We ran GGA-PBE on rhombohedral scandium indium aluminum nitride Sc4In2AlN7 (space group R3m, No. 160) (under uniaxial strain of +0.75% in the [0001] direction) and found that its energy relative to the unstrained structure is 0.678 meV/atom and its uniaxial stress (tension positive) is 2.701 GPa.
When L12 Al3Li (under +2.25% shear between [001] and [110]) is calculated with CHGNet 0.3.0 (machine-learned potential), the energy relative to the unstrained structure is 0.600 meV/atom and the τ is 0.532 GPa.
We ran PET-OMat-S+D3(BJ) (machine-learned potential) on orthorhombic scandium tin bismuth oxide ScSn2BiO6 (space group Imm2, No. 44) (-4.5% (001) biaxial strain, out-of-plane dimension fixed) and found that its energy relative to the unstrained structure is 51.10 meV/atom and its mean in-plane stress (negative in compression) is -13.62 GPa.
We ran SevenNet-l3i5 (machine-learned potential) on orthorhombic sodium lithium iron fluoride NaLiFe2F6 (space group Amm2, No. 38) (under uniaxial strain of -0.5% in the [100] direction) (remark: doubtful: it relaxed to a cell whose proportions differ from the given one's by over 8%) and found that its energy relative to the unstrained structure is 0.067 meV/atom and its uniaxial stress (tension positive) is -0.365 GPa.
We ran DFT-LDA on trigonal B2NP (space group P3m1, No. 156) (under uniaxial strain of -0.5% in the [1-100] direction) and found that its energy relative to the unstrained structure is 0.314 meV/atom and its uniaxial stress (tension positive) is -2.361 GPa.
We ran rigid-ion Morse (force field) on orthorhombic MgO4SiZn (space group Imma, No. 74) (under uniaxial strain of -2.4% in the [010] direction) and found that its energy relative to the unstrained structure is 4.832 meV/atom and its uniaxial stress (tension positive) is -6.889 GPa.
We ran PET-MAD-S 1.6 (machine-learned potential) on orthorhombic barium strontium titanium oxide BaSrTi2O6 (space group Amm2, No. 38) (under uniaxial strain of +1.5% in the [001] direction) and found that its energy relative to the unstrained structure is 0.924 meV/atom and its uniaxial stress (tension positive) is 1.414 GPa.
When monoclinic Ge4S2SeTe (space group Pm, No. 6) (+2% (001) biaxial strain, out-of-plane dimension fixed) is calculated with rev-vdW-DF2, the energy relative to the unstrained structure is 4.929 meV/atom and the mean in-plane stress (negative in compression) is 1.604 GPa.
When SiO2 (space group P6222) (-3.6% uniaxial strain along [1-100], other dimensions held) is calculated with SevenNet-0 (machine-learned potential), the energy relative to the unstrained structure is 10.89 meV/atom and the uniaxial stress (tension positive) is -6.886 GPa.
When trigonal magnesium cadmium mercury selenide MgCd2Hg3Se6 (space group P3m1, No. 156) (under uniaxial strain of +2% in the [1-100] direction) is calculated with PET-OMat-S (machine-learned potential), the energy relative to the unstrained structure is 1.612 meV/atom and the uniaxial stress (tension positive) is 0.866 GPa.
We ran PET-OMat-S (machine-learned potential) on ScGaN2 (space group R-3m) (+1% biaxial strain in the (10-10) plane) and found that its energy relative to the unstrained structure is 1.987 meV/atom and its mean in-plane stress (negative in compression) is 2.939 GPa.
When monoclinic Ni-Fe compound NiFe (space group C2/m, No. 12) (+0.75% biaxial strain parallel to (100)) is calculated with PET-OMat-S (machine-learned potential), the energy relative to the unstrained structure is 1.264 meV/atom and the mean in-plane stress (negative in compression) is 2.415 GPa.
When HgB2TiO6 (space group R-3) (-0.75% biaxial strain in the (0001) plane) is calculated with GGA-PBEsol, the energy relative to the unstrained structure is 1.136 meV/atom and the mean in-plane stress (negative in compression) is -2.128 GPa.
We ran PET-OMat-S (machine-learned potential) on rhombohedral titanium bismuth iron oxide TiBiFe2O6 (space group R3, No. 146) (under uniaxial strain of -0.75% in the [11-20] direction) and found that its energy relative to the unstrained structure is 0.301 meV/atom and its uniaxial stress (tension positive) is -1.083 GPa.
We ran PET-OMat-S (machine-learned potential) on orthorhombic lutetium silver selenide LuAgSe2 (space group P212121, No. 19) (under uniaxial strain of +2.4% in the [100] direction) and found that its energy relative to the unstrained structure is 2.158 meV/atom and its uniaxial stress (tension positive) is 1.177 GPa.
We ran GGA-PBEsol on monoclinic yttrium scandium aluminum nitride Y6ScAlN8 (space group C2/m, No. 12) (under uniaxial strain of -3% in the [001] direction) and found that its energy relative to the unstrained structure is 10.48 meV/atom and its uniaxial stress (tension positive) is -8.469 GPa.
We ran PET-OMat-S (machine-learned potential) on a nanosheet of scandium vanadium telluride ScVTe10 (under an in-plane biaxial strain of -0.8%) and found that its energy relative to the unstrained structure is 1.034 meV/atom and its mean normal membrane stress (tension positive) is -0.473 N/m.
We ran GGA-PBEsol on tetragonal lead zirconium titanium oxide Pb2ZrTiO6 (space group I4mm, No. 107) (-0.75% biaxial strain parallel to (001)) and found that its energy relative to the unstrained structure is 1.101 meV/atom and its mean in-plane stress (negative in compression) is -1.637 GPa.
When the indium nitride InN (+1% biaxial strain parallel to (10-10)) is calculated with GGA-PBEsol, the energy relative to the unstrained structure is 1.947 meV/atom and the mean in-plane stress (negative in compression) is 2.146 GPa.
When Sn2SSe (space group Pmm2) (-1.5% uniaxial strain along [001]) is calculated with SevenNet-0 (machine-learned potential), the energy relative to the unstrained structure is 0.328 meV/atom and the uniaxial stress (tension positive) is -0.271 GPa.
We ran SevenNet-l3i5 (machine-learned potential) on TiMoGe2 (space group P-6m2) (+2.4% biaxial strain in the (0001) plane) and found that its energy relative to the unstrained structure is 7.033 meV/atom and its mean in-plane stress (negative in compression) is 2.621 GPa.
When trigonal lead tin selenide PbSn2Se3 (space group P-3m1, No. 164) (under uniaxial strain of -1.5% in the [0001] direction) is calculated with SevenNet-l3i5 (machine-learned potential), the energy relative to the unstrained structure is 0.666 meV/atom and the uniaxial stress (tension positive) is -0.490 GPa.
When rhombohedral indium gallium zinc oxide InGaZnO4 (space group R3m, No. 160) (+2% [11-20] uniaxial strain, lateral dimensions fixed) is calculated with AM05, the energy relative to the unstrained structure is 3.506 meV/atom and the uniaxial stress (tension positive) is 4.531 GPa.
When monoclinic AsLaTe3 (space group P21/m, No. 11) (under uniaxial strain of -1.5% in the [100] direction) is calculated with DFT-LDA, the energy relative to the unstrained structure is 2.346 meV/atom and the uniaxial stress (tension positive) is -1.745 GPa.
When orthorhombic Ge2N2O (space group Cmc21, No. 36) (+2.4% biaxial strain parallel to (100)) is calculated with MACE-MPA-0 (machine-learned potential), the energy relative to the unstrained structure is 8.827 meV/atom and the mean in-plane stress (negative in compression) is 4.080 GPa.
We ran rev-vdW-DF2 on orthorhombic PdS2 (space group Pbca, No. 61) (-1.5% (001) biaxial strain, out-of-plane dimension fixed) and found that its energy relative to the unstrained structure is 6.402 meV/atom and its mean in-plane stress (negative in compression) is -3.608 GPa.
When BaMnPBi (space group I4/mmm) (-4.5% uniaxial strain along [001]) is calculated with MACE-MPA-0 (machine-learned potential) (remark: not the ground state), the energy relative to the unstrained structure is 12.35 meV/atom and the uniaxial stress (tension positive) is -3.356 GPa.
When PbSi3C2Ge2 (space group Cmm2) (-3% uniaxial strain along [001]) is calculated with SevenNet-l3i5 (machine-learned potential) (remark: doubtful: it relaxed to a cell whose proportions differ from the given one's by over 8%), the energy relative to the unstrained structure is 2.489 meV/atom and the uniaxial stress (tension positive) is -1.533 GPa.
We ran PET-OMat-S+D3(BJ) (machine-learned potential) on rhombohedral Al2NP (space group R3m, No. 160) (-2.25% [0001] uniaxial strain, lateral dimensions fixed) and found that its energy relative to the unstrained structure is 6.452 meV/atom and its uniaxial stress (tension positive) is -6.365 GPa.
We ran r2SCAN meta-GGA on monoclinic N4O4Ta3V (space group Cm, No. 8) (under uniaxial strain of -3% in the [010] direction) and found that its energy relative to the unstrained structure is 10.39 meV/atom and its uniaxial stress (tension positive) is -8.182 GPa.
When trigonal ordered Mg0.25Zn0.75O (space group P3m1, No. 156) (-0.5% biaxial strain parallel to (0001)) is calculated with GGA-PBEsol, the energy relative to the unstrained structure is 0.516 meV/atom and the mean in-plane stress (negative in compression) is -1.001 GPa.
We ran PET-MAD-S 1.6 (machine-learned potential) on BaSrZr2O6 (space group P4/mmm) (-1.5% biaxial strain in the (001) plane) and found that its energy relative to the unstrained structure is 7.739 meV/atom and its mean in-plane stress (negative in compression) is -5.886 GPa.